First-principles data

According to r²SCAN, La$_3$PdRh$_8$ [R-3m] has an interband ε$_2$ at 0.5 eV of 77, an interband ε$_2$ at 0.75 eV of 46, an interband ε$_2$ at 1 eV of 45, an interband ε$_2$ at 1.25 eV of 44, an interband ε$_2$ at 1.5 eV of 43 and an interband ε$_2$ at 2 eV of 28.
At the r²SCAN level, Sc2RhAs2 [P63/mmc] shows an interband ε$_2$ at 0.5 eV of 18, an interband ε$_2$ at 0.75 eV of 15, an interband ε$_2$ at 1 eV of 17, an interband ε$_2$ at 1.25 eV of 12, an interband ε$_2$ at 1.5 eV of 9.9 and an interband ε$_2$ at 2 eV of 13.
At the r²SCAN level, ZrRh3Al2 [P4/mmm] shows an interband ε$_2$ at 0.5 eV of 22, an interband ε$_2$ at 0.75 eV of 25, an interband ε$_2$ at 1 eV of 23, an interband ε$_2$ at 1.25 eV of 20, an interband ε$_2$ at 1.5 eV of 22 and an interband ε$_2$ at 2 eV of 21.
At the r²SCAN level, LaNbRu [P4/nmm] shows an interband ε$_2$ at 3 eV of 23 and an interband ε$_2$ at 5 eV of 10.